{"formula": "ZrMoN", "sg": "P4/nmm, No. 129", "xc": "r²SCAN+rVV10", "mass density [g/cc]": 8.33, "decomposition energy (negative if stable) [meV per atom]": 30, "cohesive energy (E_coh) [eV atom⁻¹]": 6.92, "Fermi-level density of states [per eV per atom]": 0.39}
{"formula": "KBa₁₆Ag₁₅Sb₁₅P", "sg": "P6̄m2, No. 187", "xc": "HSEsol", "mass density [g/cc]": 6.44, "decomposition energy (negative if stable) [meV per atom]": 37}
{"formula": "Y₂Co₁₄B", "sg": "P4₂/mnm, No. 136", "xc": "DFT (r2SCAN)", "mass density [g/cc]": 7.95, "decomposition energy (negative if stable) [meV per atom]": 13, "cohesive energy (E_coh) [eV atom⁻¹]": 4.86, "Fermi-level density of states [per eV per atom]": 0.84}
{"formula": "MgAlTaWN4", "sg": "Pmn21", "xc": "DFT (r2SCAN)", "mass density [g/cc]": 10.29, "decomposition energy (negative if stable) [meV per atom]": 61, "cohesive energy (E_coh) [eV atom⁻¹]": 6.27}